First-principles data

* heavily boron-doped Si₃Ge (P-4m2) with 4.17% silicon-site substitution (1.5×10²¹ cm⁻³), ordered alloy, periodic array of neutral dopants, site beside 4 Si, at the undoped r2SCAN lattice, site symmetry -42m, no spin-orbit coupling: DFT-r2SCAN (remark: not checked against measurements; another form is close in energy, and other methods may prefer it) Fermi level depth below the valence band maximum (undoped host, rigid-band approximation, same hole concentration) 0.430 eV, density of states at E_F with the host bands unperturbed and E_F shifted to give the same hole concentration 5.9e+21 per eV per cm³